At the PBEsol ΔSCF on r2SCAN+rVV10 geometries level, a surface O atom (bonded to H and 2 La, and to Al of the adsorbate; donating an H bond to O; 0.2 Å above the adsorbate-free surface's top heavy atom) beside the adsorbed product of the step O-H* + AlMe2Cl → O-AlMeCl* + CH4 on hydroxylated hexagonal La2O3(0001), with 10.0 OH per nm² (coverage 0.83 per nm²) (remark: its lab check passed, but had no case like this; one of several forms of this termination; the surface is metastable, as it has a lower form; the substrate's O line converged slowly; the product may have lower forms; a little less sure, as it converged slowly) shows an O 1s CLS relative to the substrate component of 2.85 eV.

According to hybrid DFT (HSE06), H_i near the a-La2O3/a-SiO2 interface (on the a-SiO2 side, 3.5 Å from interface 2, bonds: 1 O at charge +1, 1 Si at charge -1, Fermi level at the valence band maximum of a-La2O3, chemical potential from H2 molecules) (remark: one site in one model; includes a wider rearrangement of the stack; not checked against measurements) has a formation energy (q = +1) of -2.52 eV.

At the DFT (r2SCAN) level, the point defect Se_O in β-Ga2O3 [C2/m, #12] (on O bonded to 4 Ga at 2.01 Å on average, magnetization 0 μB per cell at charge +4 and 1 μB per cell at charge +3, not the lowest-energy form at charge +3) (remark: it has rearranged away from the named sites; one charge is never the lowest (negative U); an unsure charge correction; the host also self-traps holes; from an extrapolated curve; such barriers missed their lab check, and real ones can be far lower) shows a ΔEb for h⁺ capture (Marcus), initial charge state +3 of 0.04 eV.

At the rev-vdW-DF2 level, an ordered monolayer of C6H6O (R-OH → RO* + ½ H2, R = phenyl) on bare TiN(100) (4.48 molecules per nm², 2 per cell) shows an average number of bonds to the surface of 1 per molecule and an average distance from the adsorbate's O to the surface Ti atoms it is bonded to of 1.85 angstrom.

According to hybrid DFT (HSE06), F_O-Sr_Zr in baddeleyite (ZrO2) (charge 0, spin 1/2, on the O site with 3 Zr at a mean 2.09 Å, about C1 symmetry, nucleus: Zr with 7 O at 2.04 to 2.31 Å, 3.94 Å from the atom with the most spin) (remark: this charge is never the stable one; the isotropic part is numerically unsure by about 3 MHz; the isotropic part lacks core polarization) has an a_iso(⁹¹Zr) of -8.94 MHz.

According to ωB97M-V//ωB97X-D3(BJ), the gas-phase dissociative electron attachment e⁻ + SbCl2(NEtMe) → SbCl2⁻ + NEtMe (remark: not checked against measurements; a ground state's spin is unsure) has a thermochemical threshold at 0 K of 0.47 eV.

According to RPBE, volume diffusion of N in BCC Ta (remark: the same calculation in r2SCAN missed its lab check) has a migration barrier of interstitial N of 1.39 eV.

According to HSE06 ΔSCF, an In atom (bonded to 4 O at 2.09 to 2.15 Å and 1 F at 2.24 Å; bonded to the added F; 0.7 Å into the amorphous Al2O3 from the interface) at an O vacancy with added F (charge +1; 1.2 Å into the amorphous In3GaZn2O8 from the interface) in a stack of bilayer of a-Al2O3 on top of a-In3GaZn2O8 (remark: atoms' shifts narrowly missed their lab check; one small model of the interface) has an In 3d chemical shift relative to the same atom in the absence of the defect of 0.76 eV.

According to LAK on r2SCAN geometries, a Zn atom (neighbours O at 1.92, 2.01 and 2.14 Å; nearest metal Zn at 2.68 Å; 3.04 Å from the defect) with the most spin in its sphere at an O vacancy holding one H (charge 0; as H on metal; the missing O was bonded to 3 In; nearest metals In at 2.0 Å, In at 2.0 Å, In at 2.3 Å, Zn at 2.8 Å and Zn at 3.0 Å) in amorphous 4:2:3 indium-gallium-zinc oxide (remark: a learned potential made the glass; it may ionize in a larger cell; this form is never the stable one in HSE06) has a s-projected atomic spin population (PAW sphere) of 0.123 electrons, a p-orbital spin population in the atom's PAW sphere of 0.074 electrons and a d-projected spin population within the atomic PAW sphere of -0.012 electrons.

At the HISS level, Va_Si-F_i in 4H-SiC (at the k site of Si, total magnetic moment 1 μ_B for q = -2 and 0 μ_B for q = -3) (remark: such values missed their lab check) shows a vertical excitation energy from the defect level to the CBM, initial charge state -3 of 0.89 eV and a vertical photoluminescence energy for hole capture at charge -3 of 2.79 eV.

At the DFT (r2SCAN) level, the point defect Ir_C in Mo2C [Pbcn, #60] (chemical potentials bounded by the elemental phases or spontaneous vacancy formation, competing compounds not considered) (remark: not checked against measurements) shows a defect formation energy of dissolved Ir, Mo-rich chemical potentials, bulk Ir reference of 4.42 eV and a defect formation energy of dissolved Ir, C-rich chemical potentials, bulk Ir reference of 4.93 eV.

According to rev-vdW-DF2, HI adsorbed on the Ru(0001) surface precovered with 2.9 × 10^14 CH2CHCH2/cm² (cell cross-section 1.02 nm^2) (remark: this method missed its lab check on clean surfaces; an adsorbed state may be short-lived) has a ΔE_ads relative to the clean surface (positive = weaker adsorption) of -0.01 eV.

At the PBEsol ΔSCF on HSE06 geometries level, a Zr atom (bonded to 7 O at 1.96 to 2.46 Å; 2.7 Å from the defect's centre; 0.9 Å into the amorphous ZrO2 from the interface) at an O vacancy (charge +2; 2.8 Å into the amorphous ZrO2 from the interface) in a stack of bilayer of a-ZrO2 on top of a-SiO2 (remark: atoms' shifts narrowly missed their lab check; one small model of the interface; includes a wider rearrangement of the stack; atoms move off their sites) shows a Zr 3d core-electron binding energy shift (ΔCEBE), zeroed at the interior average of the amorphous ZrO2 film without the defect of 0.77 eV, a Zr 3d binding energy shift due to initial-state effects, relative to the line averaged over the interior of the amorphous ZrO2 before the defect is introduced of 0.66 eV and a total minus initial-state Zr 3d BE shift, both measured from the mean line inside the amorphous ZrO2 with the defect absent of 0.11 eV.

At the rev-vdW-DF2 level, the reaction Ta(NH3)Cp(CO)3* → TaCp(CO)3* + NH3* on N-terminated ε-TaN(10-11) (remark: this method puts whole depositions too far uphill) shows a ΔE_rxn (species adsorbed separately) of -1.46 eV.

At the r2SCAN-D4/SMD//B3LYP-D4 level, F⁻-induced Ge-Ge bond breaking in GeH2(GeH3)-GeH3 (a germanium cluster model) in water (direct reaction in 1 M etchant without forming an adduct, 2 extra explicit solvent waters) (remark: this method missed its lab check; ωB97M-V's barriers for Ge and SiGe are far above those from measured etch rates) shows an effective activation Gibbs energy at 25 °C (maximum rise above the lowest preceding minimum, reactants included) of 130.5 kJ mol⁻¹ and a log10 of the reaction rate per bond in 1/s from the Eyring equation at 25 °C with 1 M etchant of -10.1.

At the transition-state theory on r2SCAN+rVV10 level, the etch step Cl2(g) → Cl (on a further I) + Cl (on the site's own Ge), with none of the surface's bonds parted, and I-I formed (the first reaction of Cl2 near the Ge-Ge dimer bond of (*Ge)2(*GeI)GeI) on Ge(100)-(2×1):I with one I on each dimer atom (1.28 nm^2 surface supercell) (remark: this method missed its lab check on barriers; a lower path may exist; another bond may react more easily) shows a lg(r/s⁻¹) per free surface site at 25 °C, starting from the gas at a pressure of 1 Torr of -11.7, a lg(r/s⁻¹) per free surface site at 250 °C, starting from the gas at a pressure of 1 Torr of -5.9, a lg(r/s⁻¹) per free surface site at 600 °C, starting from the gas at a pressure of 1 Torr of -2.7, a common logarithm of the elementary-step rate constant in s⁻¹ at 25 °C, referenced to the adsorbed state of -5.9, a common logarithm of the elementary-step rate constant in s⁻¹ at 250 °C, referenced to the adsorbed state of 1.5 and a common logarithm of the elementary-step rate constant in s⁻¹ at 600 °C, referenced to the adsorbed state of 5.4.

According to TASK on r2SCAN geometries, the F-43m phase of GaAs with Ca-for-Ga substitution at 6.25% of the Ga positions (doping level 1.4×10²¹ cm⁻³) (non-SOC calculation, ordered array of neutral impurities, host at its undoped r2SCAN lattice constants) (remark: not checked against measurements; the mass is rough, as the band is strongly mixed) has a ratio of doped to pristine band group velocity at the Fermi level, with supercell folding corrected for of 0.62.

According to RPBE//rev-vdW-DF2, Cp-covered Al-terminated NiAl(100) (cell cross-section 1.49 nm^2) (remark: not checked against measurements) has an E_form per adsorbate (mean, 4.7 nm⁻², reference states CH4(g), H2(g)) of 6.66 eV.

According to hybrid DFT (HSE06), interstitial Na in trigonal Te [P3121] (with the pure elements as reservoirs) (remark: an unsure finite-size correction; a lower state may be missing; not checked against measurements) has a defect formation enthalpy with the Fermi energy at midgap of -0.49 eV.

At the HSE06 at r2SCAN's lattice level, B on Ga's site next to Mn on Ga's site in wurtzite GaN [P63mc] (charge +2, Cs symmetry) shows a mean B–N distance (defect B to 3 N neighbours) of 1.531 angstrom.

According to PBE0-D3(BJ) on r2SCAN+rVV10 geometries, the reaction As-Se + NH3 → As-NH2 + H-Se of one molecule with one As-Se bond in As2Se3 in the amorphous state (at one As–Se–As bridge of 91° chosen for a low-energy transition state and product, scissile bond 2.43 Å, 3 Se around the attacked As, 2 As around the leaving Se) (remark: the same calculation in r2SCAN+rVV10 missed its lab check on reaction energies; a learned potential made the glass) has a ΔrE relative to the infinitely separated molecule and glass, negative if exoergic of 0.29 eV.

At the binary-encounter-Bethe (BEB) theory on G0W0 levels//ωB97X-D3(BJ) level, gaseous Ti(CH2SiMe3)Cl3 (name: trichloro(trimethylsilylmethyl)titanium) (remark: not checked against measurements) shows a 100 eV total electron ionisation (EI) cross-section of 28.4 Å², a 200 eV total electron ionisation (EI) cross-section of 22.0 Å², a 500 eV total electron ionisation (EI) cross-section of 12.7 Å² and a 1000 eV total electron ionisation (EI) cross-section of 7.63 Å².

According to PBE0-D3(BJ)//ωB97X-D3(BJ), the gas-phase dissociative electron attachment e⁻ + TiH(iPr)3 → Ti(iPr)3 + H⁻ (remark: not checked against measurements) has a thermochemical threshold at 0 K of 2.13 eV.

According to DFT-PBEsol, the ruthenium impurity atom on the (111) facet of Rh [Fm-3m, #225] (unreconstructed stepped (332) surface, 12.3 Å wide terraces, close-packed B steps with triangular microfacets, one first-layer Rh at the step bottom replaced by Ru every 8.0 Å along the step) has a vertical distance above the unrelaxed step edge of -2.16 angstrom, a lateral distance from the unrelaxed step edge (positive towards the lower terrace) of 0.79 angstrom and a minimum Ru-Rh distance of 2.59 angstrom.